Simulation summary

[PET-OMAD-S (machine-learned potential)] Hf3IrAu2Al3 (P-62m): bulk modulus = 147 GPa
[PBEsol] KAgZrF6 (P312): bulk modulus = 22 GPa
[PBEsol] tetragonal Mg₂OS (I-42d): bulk modulus = 82 GPa
[PET-OMAD-S (machine-learned potential)] orthorhombic W₆Nb₃Mo₃Pt₄ intermetallic (Fmm2): bulk modulus = 261 GPa